DFT results

HoMo<sub>6</sub>Se<sub>6</sub>S<sub>2</sub> in R-3, No. 148
functional: r2SCAN+rVV10
density ρ: 7.23 g/cc
formation energy with respect to competing phases: -7 meV atom⁻¹
total density of states (TDOS) at E<sub>F</sub>: 0.43 per eV per atom

Y<sub>3</sub>MgN in Imma, No. 74
functional: r2SCAN+rVV10
density ρ: 4.41 g/cc
formation energy with respect to competing phases: 3 meV atom⁻¹
energy of cohesion: 4.78 eV per atom
total density of states (TDOS) at E<sub>F</sub>: 0.51 per eV per atom

RbCdF<sub>3</sub> in Cmmm, No. 65
functional: DFT (r2SCAN)
density ρ: 4.89 g/cc
energy of cohesion: 3.57 eV per atom
experiment: RbCdF3 (perovskite (cubic), Pm-3m): density 4.971 g/cm³ (298 K, X-ray)

Bi<sub>2</sub>S<sub>2</sub>BrCl in P3m1, No. 156
functional: r2SCAN+D4
density ρ: 5.64 g/cc
formation energy with respect to competing phases: 48 meV atom⁻¹

CaTh<sub>2</sub>N<sub>2</sub>F<sub>4</sub> in I4/mmm, No. 139
functional: DFT (r2SCAN)
density ρ: 7.33 g/cc
formation energy with respect to competing phases: 15 meV atom⁻¹
energy of cohesion: 6.50 eV per atom

alpha-quartz-type BPO<sub>4</sub>
functional: DFT (r2SCAN)
density ρ: 3.06 g/cc
formation energy with respect to competing phases: 27 meV atom⁻¹
energy of cohesion: 5.94 eV per atom
experiment: density 3.069 g/cm³ (high-pressure trigonal, quartz form, X-ray density)

Cs<sub>2</sub>CuInCl<sub>6</sub> in R3m, No. 160
functional: rev-vdW-DF2
density ρ: 3.80 g/cc

rhombohedral RbK(IO3)2 in R3m, rhombohedral
functional: DFT (r2SCAN)
density ρ: 4.30 g/cc
formation energy with respect to competing phases: 5 meV atom⁻¹
energy of cohesion: 3.11 eV per atom

RbCuTiTe<sub>3</sub> in C222<sub>1</sub>, No. 20
functional: DFT (r2SCAN)
density ρ: 4.71 g/cc
energy of cohesion: 3.50 eV per atom

LaTcPO in P4/nmm, No. 129
functional: DFT (r2SCAN)
density ρ: 6.63 g/cc
formation energy with respect to competing phases: -47 meV atom⁻¹
energy of cohesion: 6.22 eV per atom
total density of states (TDOS) at E<sub>F</sub>: 0.48 per eV per atom

Y<sub>2</sub>ZrTc in Pnma, No. 62
functional: DFT (r2SCAN)
density ρ: 6.00 g/cc
formation energy with respect to competing phases: 131 meV atom⁻¹
energy of cohesion: 5.12 eV per atom
total density of states (TDOS) at E<sub>F</sub>: 0.64 per eV per atom

NaMg<sub>4</sub>Tl<sub>4</sub>Pb in P4/m, No. 83
functional: DFT (r2SCAN)
density ρ: 7.74 g/cc
formation energy with respect to competing phases: 30 meV atom⁻¹
energy of cohesion: 1.99 eV per atom
total density of states (TDOS) at E<sub>F</sub>: 0.36 per eV per atom

CaYbSn<sub>2</sub> in P4/mmm, No. 123
functional: DFT (r2SCAN)
density ρ: 6.91 g/cc
formation energy with respect to competing phases: 45 meV atom⁻¹
energy of cohesion: 3.35 eV per atom
total density of states (TDOS) at E<sub>F</sub>: 0.42 per eV per atom

ZrTi<sub>3</sub>Sb<sub>2</sub> in P4/mmm, No. 123
functional: DFT (r2SCAN)
density ρ: 6.66 g/cc
formation energy with respect to competing phases: 17 meV atom⁻¹
energy of cohesion: 4.76 eV per atom
total density of states (TDOS) at E<sub>F</sub>: 0.49 per eV per atom

Zr<sub>8</sub>Nb<sub>2</sub>Sb<sub>7</sub> in P-31m, No. 162
functional: DFT-PBEsol
density ρ: 8.18 g/cc
total density of states (TDOS) at E<sub>F</sub>: 0.69 per eV per atom

CsSbSe<sub>2</sub> in Cm, No. 8
functional: DFT (r2SCAN)
density ρ: 4.36 g/cc
formation energy with respect to competing phases: 78 meV atom⁻¹
energy of cohesion: 2.84 eV per atom
experiment: CsSbSe2 (P21/c): density 4.92 g/cm³ (direct density measurement)